Computed values

According to r2SCAN, Cr2ZrVO6 (space group R3) (temperature: 300) (remark: without scattering by spins) has a r2SCAN Boltzmann-transport lattice thermal conductivity κl along the best-conducting direction at 300 K of 17.64 W/mK, a Tr(κL)/3 of the isotopically pure material at 300 K (BTE, r2SCAN functional) of 15.52 W/mK, an aa component of the lattice thermal conductivity tensor at 300 K (BTE with r2SCAN force constants) of 14.22 W/mK, a BTE-calculated b-direction phonon thermal conductivity κph at 300 K in r2SCAN of 14.22 W/mK and a κph ∥ c (300 K, BTE, r2SCAN) of 17.64 W/mK.

At the r2SCAN level, ordered LaGa0.5Al0.5O3 (space group P2_1/c) (temperature: 300) shows a r2SCAN Boltzmann-transport lattice thermal conductivity κl along the best-conducting direction at 300 K of 5.74 W/mK, a Tr(κL)/3 of the isotopically pure material at 300 K (BTE, r2SCAN functional) of 5.02 W/mK, a fractional four-phonon contribution to the inverse lifetime of heat-carrying phonons at 300 K from Boltzmann transport theory at the r2SCAN level of 10.1 %, a mean free path above which phonons carry half of the heat at 300 K (Boltzmann transport, r²SCAN) of 15.2 nm, an aa component of the lattice thermal conductivity tensor at 300 K (BTE with r2SCAN force constants) of 5.24 W/mK and a BTE-calculated b-direction phonon thermal conductivity κph at 300 K in r2SCAN of 4.41 W/mK.

According to r2SCAN, ZnSb2 (space group P4_12_12) (temperature: 300) has a r2SCAN Boltzmann-transport lattice thermal conductivity κl along the best-conducting direction at 300 K of 7.08 W/mK, a Tr(κL)/3 of the isotopically pure material at 300 K (BTE, r2SCAN functional) of 6.52 W/mK, a fractional four-phonon contribution to the inverse lifetime of heat-carrying phonons at 300 K from Boltzmann transport theory at the r2SCAN level of 8.4 %, a mean free path above which phonons carry half of the heat at 300 K (Boltzmann transport, r²SCAN) of 183.2 nm, an aa component of the lattice thermal conductivity tensor at 300 K (BTE with r2SCAN force constants) of 7.08 W/mK and a BTE-calculated b-direction phonon thermal conductivity κph at 300 K in r2SCAN of 7.08 W/mK.

At the r2SCAN+rVV10 level, ordered W0.5Mo0.5S2 (space group P-6m2) (temperature: 300) shows a r2SCAN Boltzmann-transport lattice thermal conductivity κl along the best-conducting direction at 300 K of 141.77 W/mK, a Tr(κL)/3 of the isotopically pure material at 300 K (BTE, r2SCAN functional) of 120.28 W/mK, a fractional four-phonon contribution to the inverse lifetime of heat-carrying phonons at 300 K from Boltzmann transport theory at the r2SCAN level of 3.6 %, a mean free path above which phonons carry half of the heat at 300 K (Boltzmann transport, r²SCAN) of 268.6 nm, an aa component of the lattice thermal conductivity tensor at 300 K (BTE with r2SCAN force constants) of 141.77 W/mK and a BTE-calculated b-direction phonon thermal conductivity κph at 300 K in r2SCAN of 141.77 W/mK.

At the r2SCAN level, ordered TlAgHg0.5Zn1.5As2Se6 (space group P1) shows a r2SCAN Boltzmann-transport lattice thermal conductivity κl along the best-conducting direction at 300 K of 0.30 W/mK.

At the r2SCAN level, AuAlO2 (space group R-3m) (temperature: 300) shows a r2SCAN Boltzmann-transport lattice thermal conductivity κl along the best-conducting direction at 300 K of 40.82 W/mK, a Tr(κL)/3 of the isotopically pure material at 300 K (BTE, r2SCAN functional) of 39.02 W/mK, a fractional four-phonon contribution to the inverse lifetime of heat-carrying phonons at 300 K from Boltzmann transport theory at the r2SCAN level of 11.9 %, a mean free path above which phonons carry half of the heat at 300 K (Boltzmann transport, r²SCAN) of 48.7 nm, an aa component of the lattice thermal conductivity tensor at 300 K (BTE with r2SCAN force constants) of 40.82 W/mK and a BTE-calculated b-direction phonon thermal conductivity κph at 300 K in r2SCAN of 40.82 W/mK.

According to r2SCAN, BaHo2PdO5 (space group P4/mbm) (temperature: 300) has a r2SCAN Boltzmann-transport lattice thermal conductivity κl along the best-conducting direction at 300 K of 3.82 W/mK, a Tr(κL)/3 of the isotopically pure material at 300 K (BTE, r2SCAN functional) of 3.17 W/mK, a fractional four-phonon contribution to the inverse lifetime of heat-carrying phonons at 300 K from Boltzmann transport theory at the r2SCAN level of 8.0 %, a mean free path above which phonons carry half of the heat at 300 K (Boltzmann transport, r²SCAN) of 10.2 nm, an aa component of the lattice thermal conductivity tensor at 300 K (BTE with r2SCAN force constants) of 2.83 W/mK and a BTE-calculated b-direction phonon thermal conductivity κph at 300 K in r2SCAN of 2.83 W/mK.

According to r2SCAN, CuAu2TaTe4 (space group P-42m) (temperature: 300) has a r2SCAN Boltzmann-transport lattice thermal conductivity κl along the best-conducting direction at 300 K of 2.32 W/mK, a Tr(κL)/3 of the isotopically pure material at 300 K (BTE, r2SCAN functional) of 2.21 W/mK, a fractional four-phonon contribution to the inverse lifetime of heat-carrying phonons at 300 K from Boltzmann transport theory at the r2SCAN level of 13.6 %, a mean free path above which phonons carry half of the heat at 300 K (Boltzmann transport, r²SCAN) of 138.4 nm, an aa component of the lattice thermal conductivity tensor at 300 K (BTE with r2SCAN force constants) of 2.15 W/mK and a BTE-calculated b-direction phonon thermal conductivity κph at 300 K in r2SCAN of 2.15 W/mK.

According to r2SCAN, YAgO2 (space group P63/mmc) (temperature: 300) has a r2SCAN Boltzmann-transport lattice thermal conductivity κl along the best-conducting direction at 300 K of 25.25 W/mK, a Tr(κL)/3 of the isotopically pure material at 300 K (BTE, r2SCAN functional) of 18.30 W/mK, a fractional four-phonon contribution to the inverse lifetime of heat-carrying phonons at 300 K from Boltzmann transport theory at the r2SCAN level of 21.3 %, a mean free path above which phonons carry half of the heat at 300 K (Boltzmann transport, r²SCAN) of 80.8 nm, an aa component of the lattice thermal conductivity tensor at 300 K (BTE with r2SCAN force constants) of 14.59 W/mK and a BTE-calculated b-direction phonon thermal conductivity κph at 300 K in r2SCAN of 14.59 W/mK.

At the r2SCAN level, Y3ScO6 (space group Ia-3) shows a r2SCAN Boltzmann-transport lattice thermal conductivity κl along the best-conducting direction at 300 K of 8.88 W/mK.

According to r2SCAN, Zn2AlTaN4 (space group Pc) has a r2SCAN Boltzmann-transport lattice thermal conductivity κl along the best-conducting direction at 300 K of 40.13 W/mK.

According to r2SCAN, K10Zn4Ge4S17 (space group I-4m2) (temperature: 300) has a r2SCAN Boltzmann-transport lattice thermal conductivity κl along the best-conducting direction at 300 K of 0.42 W/mK, a Tr(κL)/3 of the isotopically pure material at 300 K (BTE, r2SCAN functional) of 0.40 W/mK, a fractional four-phonon contribution to the inverse lifetime of heat-carrying phonons at 300 K from Boltzmann transport theory at the r2SCAN level of 15.1 %, a mean free path above which phonons carry half of the heat at 300 K (Boltzmann transport, r²SCAN) of 9.2 nm, an aa component of the lattice thermal conductivity tensor at 300 K (BTE with r2SCAN force constants) of 0.39 W/mK and a BTE-calculated b-direction phonon thermal conductivity κph at 300 K in r2SCAN of 0.39 W/mK.

According to r2SCAN, beryllium silicate (space group I-42d) (temperature: 300, grain: 20) has a r2SCAN Boltzmann-transport lattice thermal conductivity κl along the best-conducting direction at 300 K of 85.62 W/mK, a Tr(κL)/3 of the isotopically pure material at 300 K (BTE, r2SCAN functional) of 86.26 W/mK, a fractional four-phonon contribution to the inverse lifetime of heat-carrying phonons at 300 K from Boltzmann transport theory at the r2SCAN level of 2.0 %, a mean free path above which phonons carry half of the heat at 300 K (Boltzmann transport, r²SCAN) of 124.7 nm, an aa component of the lattice thermal conductivity tensor at 300 K (BTE with r2SCAN force constants) of 85.62 W/mK and a BTE-calculated b-direction phonon thermal conductivity κph at 300 K in r2SCAN of 85.62 W/mK.

At the r2SCAN level, Zn2MnO3 (space group Cmc2_1) (temperature: 300) (remark: without scattering by spins) shows a r2SCAN Boltzmann-transport lattice thermal conductivity κl along the best-conducting direction at 300 K of 21.47 W/mK, a Tr(κL)/3 of the isotopically pure material at 300 K (BTE, r2SCAN functional) of 19.03 W/mK, an aa component of the lattice thermal conductivity tensor at 300 K (BTE with r2SCAN force constants) of 16.72 W/mK, a BTE-calculated b-direction phonon thermal conductivity κph at 300 K in r2SCAN of 16.72 W/mK and a κph ∥ c (300 K, BTE, r2SCAN) of 21.47 W/mK.

According to r2SCAN, La3YO6 (space group Ia-3) has a r2SCAN Boltzmann-transport lattice thermal conductivity κl along the best-conducting direction at 300 K of 6.42 W/mK.

According to r2SCAN, MgAlPS (space group R3m) (temperature: 300) has a r2SCAN Boltzmann-transport lattice thermal conductivity κl along the best-conducting direction at 300 K of 45.81 W/mK, a Tr(κL)/3 of the isotopically pure material at 300 K (BTE, r2SCAN functional) of 42.90 W/mK, a fractional four-phonon contribution to the inverse lifetime of heat-carrying phonons at 300 K from Boltzmann transport theory at the r2SCAN level of 9.8 %, a mean free path above which phonons carry half of the heat at 300 K (Boltzmann transport, r²SCAN) of 86.1 nm, an aa component of the lattice thermal conductivity tensor at 300 K (BTE with r2SCAN force constants) of 45.81 W/mK and a BTE-calculated b-direction phonon thermal conductivity κph at 300 K in r2SCAN of 45.81 W/mK.

At the r2SCAN+rVV10 level, CuGaGe2P4 (space group Pc) shows a r2SCAN Boltzmann-transport lattice thermal conductivity κl along the best-conducting direction at 300 K of 50.36 W/mK and an isotope effect P = κ_pure/κ_nat − 1 on the lattice thermal conductivity at 300 K in vdW-corrected r2SCAN of 8.2 %.

At the r2SCAN level, ScGa2O4 (space group C2/m) (temperature: 300) shows a r2SCAN Boltzmann-transport lattice thermal conductivity κl along the best-conducting direction at 300 K of 35.05 W/mK, a Tr(κL)/3 of the isotopically pure material at 300 K (BTE, r2SCAN functional) of 19.40 W/mK, a fractional four-phonon contribution to the inverse lifetime of heat-carrying phonons at 300 K from Boltzmann transport theory at the r2SCAN level of 4.1 %, a mean free path above which phonons carry half of the heat at 300 K (Boltzmann transport, r²SCAN) of 110.1 nm, an aa component of the lattice thermal conductivity tensor at 300 K (BTE with r2SCAN force constants) of 10.30 W/mK and a BTE-calculated b-direction phonon thermal conductivity κph at 300 K in r2SCAN of 35.05 W/mK.

At the r2SCAN level, MgZn3O4 (space group P-43m) (temperature: 300) shows a r2SCAN Boltzmann-transport lattice thermal conductivity κl along the best-conducting direction at 300 K of 34.42 W/mK, a Tr(κL)/3 of the isotopically pure material at 300 K (BTE, r2SCAN functional) of 37.26 W/mK, a fractional four-phonon contribution to the inverse lifetime of heat-carrying phonons at 300 K from Boltzmann transport theory at the r2SCAN level of 9.1 %, a mean free path above which phonons carry half of the heat at 300 K (Boltzmann transport, r²SCAN) of 151.9 nm, an aa component of the lattice thermal conductivity tensor at 300 K (BTE with r2SCAN force constants) of 34.42 W/mK and a BTE-calculated b-direction phonon thermal conductivity κph at 300 K in r2SCAN of 34.42 W/mK.

According to r2SCAN, AgInTe2 (space group I-42d) (temperature: 300) has a r2SCAN Boltzmann-transport lattice thermal conductivity κl along the best-conducting direction at 300 K of 1.97 W/mK, a Tr(κL)/3 of the isotopically pure material at 300 K (BTE, r2SCAN functional) of 1.85 W/mK, a fractional four-phonon contribution to the inverse lifetime of heat-carrying phonons at 300 K from Boltzmann transport theory at the r2SCAN level of 31.0 %, a mean free path above which phonons carry half of the heat at 300 K (Boltzmann transport, r²SCAN) of 133.2 nm, an aa component of the lattice thermal conductivity tensor at 300 K (BTE with r2SCAN force constants) of 1.78 W/mK and a BTE-calculated b-direction phonon thermal conductivity κph at 300 K in r2SCAN of 1.78 W/mK. Experimentally, it has a thermal conductivity of 1.55 W/(m K) (chalcopyrite).

At the r2SCAN+rVV10 level, MgBe4Se5 (space group P2_1) shows a r2SCAN Boltzmann-transport lattice thermal conductivity κl along the best-conducting direction at 300 K of 25.86 W/mK.

At the r2SCAN level, ordered BeTe0.5Se0.5 (space group I-42d) (temperature: 300) shows a r2SCAN Boltzmann-transport lattice thermal conductivity κl along the best-conducting direction at 300 K of 43.59 W/mK, a Tr(κL)/3 of the isotopically pure material at 300 K (BTE, r2SCAN functional) of 65.67 W/mK, a fractional four-phonon contribution to the inverse lifetime of heat-carrying phonons at 300 K from Boltzmann transport theory at the r2SCAN level of 6.0 %, a mean free path above which phonons carry half of the heat at 300 K (Boltzmann transport, r²SCAN) of 170.0 nm, an aa component of the lattice thermal conductivity tensor at 300 K (BTE with r2SCAN force constants) of 41.80 W/mK and a BTE-calculated b-direction phonon thermal conductivity κph at 300 K in r2SCAN of 41.80 W/mK.

At the r2SCAN level, AgCuAl2Te4 (space group I-42m) (temperature: 300) shows a r2SCAN Boltzmann-transport lattice thermal conductivity κl along the best-conducting direction at 300 K of 4.16 W/mK, a Tr(κL)/3 of the isotopically pure material at 300 K (BTE, r2SCAN functional) of 3.82 W/mK, a fractional four-phonon contribution to the inverse lifetime of heat-carrying phonons at 300 K from Boltzmann transport theory at the r2SCAN level of 20.0 %, a mean free path above which phonons carry half of the heat at 300 K (Boltzmann transport, r²SCAN) of 74.0 nm, an aa component of the lattice thermal conductivity tensor at 300 K (BTE with r2SCAN force constants) of 4.16 W/mK and a BTE-calculated b-direction phonon thermal conductivity κph at 300 K in r2SCAN of 4.16 W/mK.

According to r2SCAN, Ca2PbZr3O9 (space group Pnma) (temperature: 300) has a r2SCAN Boltzmann-transport lattice thermal conductivity κl along the best-conducting direction at 300 K of 2.03 W/mK, a Tr(κL)/3 of the isotopically pure material at 300 K (BTE, r2SCAN functional) of 1.91 W/mK, a fractional four-phonon contribution to the inverse lifetime of heat-carrying phonons at 300 K from Boltzmann transport theory at the r2SCAN level of 16.0 %, a mean free path above which phonons carry half of the heat at 300 K (Boltzmann transport, r²SCAN) of 15.7 nm, an aa component of the lattice thermal conductivity tensor at 300 K (BTE with r2SCAN force constants) of 2.03 W/mK and a BTE-calculated b-direction phonon thermal conductivity κph at 300 K in r2SCAN of 1.68 W/mK.

According to r2SCAN, BeAl2SiP4 (space group I-4) (temperature: 300) has a r2SCAN Boltzmann-transport lattice thermal conductivity κl along the best-conducting direction at 300 K of 86.73 W/mK, a Tr(κL)/3 of the isotopically pure material at 300 K (BTE, r2SCAN functional) of 83.73 W/mK, a fractional four-phonon contribution to the inverse lifetime of heat-carrying phonons at 300 K from Boltzmann transport theory at the r2SCAN level of 5.6 %, a mean free path above which phonons carry half of the heat at 300 K (Boltzmann transport, r²SCAN) of 370.3 nm, an aa component of the lattice thermal conductivity tensor at 300 K (BTE with r2SCAN force constants) of 86.73 W/mK and a BTE-calculated b-direction phonon thermal conductivity κph at 300 K in r2SCAN of 86.73 W/mK.

At the r2SCAN level, Pd3SnO8 (space group Pmn2_1) shows a r2SCAN Boltzmann-transport lattice thermal conductivity κl along the best-conducting direction at 300 K of 56.34 W/mK.

According to r2SCAN, LuAgV2Te4 (space group P21/m) (temperature: 300) (remark: without scattering by spins) has a r2SCAN Boltzmann-transport lattice thermal conductivity κl along the best-conducting direction at 300 K of 1.08 W/mK, a Tr(κL)/3 of the isotopically pure material at 300 K (BTE, r2SCAN functional) of 0.85 W/mK, an aa component of the lattice thermal conductivity tensor at 300 K (BTE with r2SCAN force constants) of 0.87 W/mK, a BTE-calculated b-direction phonon thermal conductivity κph at 300 K in r2SCAN of 1.08 W/mK and a κph ∥ c (300 K, BTE, r2SCAN) of 0.59 W/mK.

According to r2SCAN, MgNi3O7 (space group P6_3) has a r2SCAN Boltzmann-transport lattice thermal conductivity κl along the best-conducting direction at 300 K of 24.87 W/mK.

According to r2SCAN+rVV10, Nb2Fe2SnTe (space group P-4m2) (temperature: 300) has a r2SCAN Boltzmann-transport lattice thermal conductivity κl along the best-conducting direction at 300 K of 25.28 W/mK, a Tr(κL)/3 of the isotopically pure material at 300 K (BTE, r2SCAN functional) of 25.35 W/mK, a fractional four-phonon contribution to the inverse lifetime of heat-carrying phonons at 300 K from Boltzmann transport theory at the r2SCAN level of 3.4 %, a mean free path above which phonons carry half of the heat at 300 K (Boltzmann transport, r²SCAN) of 48.1 nm, an aa component of the lattice thermal conductivity tensor at 300 K (BTE with r2SCAN force constants) of 25.28 W/mK and a BTE-calculated b-direction phonon thermal conductivity κph at 300 K in r2SCAN of 25.28 W/mK.

According to r2SCAN, BC2P (space group I-42d) (temperature: 300, grain: 20) has a r2SCAN Boltzmann-transport lattice thermal conductivity κl along the best-conducting direction at 300 K of 408.42 W/mK, a Tr(κL)/3 of the isotopically pure material at 300 K (BTE, r2SCAN functional) of 431.97 W/mK, a fractional four-phonon contribution to the inverse lifetime of heat-carrying phonons at 300 K from Boltzmann transport theory at the r2SCAN level of 0.8 %, a mean free path above which phonons carry half of the heat at 300 K (Boltzmann transport, r²SCAN) of 513.7 nm, an aa component of the lattice thermal conductivity tensor at 300 K (BTE with r2SCAN force constants) of 387.58 W/mK and a BTE-calculated b-direction phonon thermal conductivity κph at 300 K in r2SCAN of 387.58 W/mK.

According to r2SCAN, silicon dioxide (space group C2/m) (temperature: 300) has a r2SCAN Boltzmann-transport lattice thermal conductivity κl along the best-conducting direction at 300 K of 6.79 W/mK, a Tr(κL)/3 of the isotopically pure material at 300 K (BTE, r2SCAN functional) of 5.29 W/mK, a fractional four-phonon contribution to the inverse lifetime of heat-carrying phonons at 300 K from Boltzmann transport theory at the r2SCAN level of 14.0 %, a mean free path above which phonons carry half of the heat at 300 K (Boltzmann transport, r²SCAN) of 32.7 nm, an aa component of the lattice thermal conductivity tensor at 300 K (BTE with r2SCAN force constants) of 5.15 W/mK and a BTE-calculated b-direction phonon thermal conductivity κph at 300 K in r2SCAN of 4.17 W/mK. In the lab, SiO2 (α) shows a thermal conductivity of 6.8 W/(m K) (in the basal plane, 300 K).

According to r2SCAN, BeSiAs2 (space group Pmc21) (temperature: 300) has a r2SCAN Boltzmann-transport lattice thermal conductivity κl along the best-conducting direction at 300 K of 137.28 W/mK, a Tr(κL)/3 of the isotopically pure material at 300 K (BTE, r2SCAN functional) of 111.75 W/mK, a fractional four-phonon contribution to the inverse lifetime of heat-carrying phonons at 300 K from Boltzmann transport theory at the r2SCAN level of 14.1 %, a mean free path above which phonons carry half of the heat at 300 K (Boltzmann transport, r²SCAN) of 277.3 nm, an aa component of the lattice thermal conductivity tensor at 300 K (BTE with r2SCAN force constants) of 137.28 W/mK and a BTE-calculated b-direction phonon thermal conductivity κph at 300 K in r2SCAN of 94.96 W/mK.